[PBEsol] Ag10SbPS8 (Cm, monoclinic), neutral vacancy on the Ag sublattice (site 3 of 6), 40 atoms per supercell, pure elements as reference: formation energy = 0.23 eV
[LDA] V, (110) film, about 11 Å thick, with W for the outermost V: calculated energy band gap = 0.00 eV
[PBEsol] Rb2Sn2Cl5Br (Cmmm): ΔH_f = -1.41 eV atom⁻¹
[PW91] TiSiC2(11-20) (P63mc, hexagonal), t_film = 8.1 Å (remark: doubtful: it includes the strain energy of another functional's geometry): γ_surf = 2.08 J/m²
[PBEsol] Cs2NF, (100) slab, ~7 Å thick, indexed on the ordered crystal's axes: conduction band minimum below the vacuum level = 3.43 eV
[PBEsol] Al5As2Sb3(1 0 0) (I-4m2, tetragonal), t_film = 4.2 Å: calculated energy band gap = 1.24 eV
[r2SCAN] Sc2InAlGaN5 (Imm2, orthorhombic): average electron effective mass = 0.49 m_0
[PBE] NaNbO3 (sodium metaniobate) (R3c, rhombohedral), Hf at the Nb position, 1 out of 6: length of lattice vector a = 5.570 Å, lattice constant c = 13.95 Å, average distance from the dopant site to its 3 nearest neighbors = 2.033 Å, relative change in volume per atom = 1.613 %
[PBE] β-ruthenium tetraphosphide(0 0 1) (P-1, triclinic), t_film = 11.6 Å: ionization potential (IP) = 5.04 eV
[PBE+D3] fluorite-type Al2Cu (Fm-3m), (110) surface, 10.2 Å film (remark: doubtful: it includes the strain energy of another functional's geometry): γ_surf = 1.56 J/m²
[HSEsol] HfZr3O8 (I-42m, tetragonal): calculated energy band gap = 5.77 eV
[r2SCAN] B4 magnesium selenide(11-20), t_film = 10.6 Å: ionization potential (IP) = 6.52 eV
[LDA] Sc2Ge2S5 (P-3m1, trigonal), two-dimensional crystal, layer number N = 1: calculated lowest direct bandgap = 0.814 eV
[HSE06@PBE] CaCd2As2(11-20) (P-3m1, trigonal), t_film = 6.7 Å: calculated lowest direct bandgap = 0.699 eV
[PBE] PdNiSi2 (Pmn21, orthorhombic): atomic volume = 13.7 Å³/atom
[PBE] monoclinic zirconium oxide(0 0 1), t_film = 10.4 Å: conduction band minimum below the vacuum level = 3.39 eV [observed: ZrO2 (phase not stated): electron affinity = 2.5 eV]